DFT results

| compound | space group | method | result |
|---|---|---|---|
| orthorhombic Cs₂MoO₂F₄ | Cmc2₁, orthorhombic | r2SCAN + SOC | VB spin splitting 0.00 meV; conduction-band spin splitting Δ_c 5 meV |
| cooperite (PtS) | - | r2SCAN + SOC | VB spin splitting 0.00 meV; k-linear spin-splitting coefficient of the valence band 0.00 eV Å; conduction-band spin splitting Δ_c 0.00 meV; conduction-band spin-splitting constant α 0.00 eV Å |